Calculated properties

According to r2SCAN+rVV10, the (0001) surface of CsC₆ (#194) has a vacuum work function of 2.20 eV.
At the r²SCAN level, the (110) surface of BaPtGe (P213) shows a vacuum work function of 2.23 eV.
According to r²SCAN, the (111) surface of IrPtSi (#62) has a vacuum work function of 5.16 eV.
At the r²SCAN level, the (110) surface of ZrGa2 (Cmmm) shows a vacuum work function of 4.54 eV.
According to r2SCAN+rVV10, the (103) surface of Hf₂Hg (#139) has a vacuum work function of 4.43 eV.
According to r²SCAN, the (0001) surface of Pt₂Si₃ (#194) has a vacuum work function of 4.34 eV.
At the r²SCAN level, the (0001) surface of CsPt₃Tl₅ (#191) shows a vacuum work function of 1.73 eV.
At the r2SCAN+rVV10 level, the (0001) surface of Ta₂N₂Se (#164) shows a vacuum work function of 4.83 eV.
According to r2SCAN+rVV10, the (110) surface of antiperovskite Lu₃InN has a vacuum work function of 3.04 eV.
At the GGA-PBE level, the (100) surface of Ca2Ir (I4/mcm) shows a vacuum work function of 2.53 eV.
According to r²SCAN, the (010) surface of RbIrGe (#63) has a vacuum work function of 1.77 eV.
At the r²SCAN level, the (110) surface of AcGaSi (#109) shows a vacuum work function of 3.27 eV.